First-principles data

[HSE06] low quartz (SiO2), Ge–O defect pair (Ge_Si–O_i), charge +1, spin 1/2, about C1 symmetry, nucleus: O with 2 Si at 1.59 to 1.63 Å, 3.17 Å from the atom with the most spin: smallest-magnitude principal value of the ¹⁷O hyperfine tensor = -2.53 MHz, ¹⁷O principal hyperfine coupling constant (middle by magnitude) = -2.76 MHz, largest-magnitude principal value of the ¹⁷O hyperfine tensor = -15.2 MHz, core-polarization contribution to the ¹⁷O isotropic hyperfine coupling constant = 3.14 MHz
[HSE06] monoclinic HfO2 (P21/c), interstitial Hf, charge -1, spin 1/2, about C1 symmetry, nucleus: O with 4 Hf at 2.10 to 2.26 Å, 3.26 Å from the atom with the most spin: smallest-magnitude principal value of the ¹⁷O hyperfine tensor = -15.4 MHz, ¹⁷O principal hyperfine coupling constant (middle by magnitude) = -15.5 MHz, largest-magnitude principal value of the ¹⁷O hyperfine tensor = -29.1 MHz, core-polarization contribution to the ¹⁷O isotropic hyperfine coupling constant = 3.02 MHz